3C-silicon carbide (F-43m), La dopant on a C site (LaC), defect charge +3, La relaxes away from the ideal site by DFT-PBEsol (remark: from a small supercell, whose images affect the defect strongly) -> distance from La to Si (the 2 nearest Si among the neighbors of La and of its starting site) 2.52 Å, stretching force constant between La and Si (the 2 nearest Si among the neighbors of La and of its starting site) 12.9 eV/Å², distance from La to C (the 4 nearest C among the neighbors of La and of its starting site) 2.60 Å, stretching force constant between La and C (the 4 nearest C among the neighbors of La and of its starting site) 3.1 eV/Å², distance from La to Si (the 3rd to 4th nearest Si among the neighbors of La and of its starting site) 2.80 Å, stretching force constant between La and Si (the 3rd to 4th nearest Si among the neighbors of La and of its starting site) 7.1 eV/Å²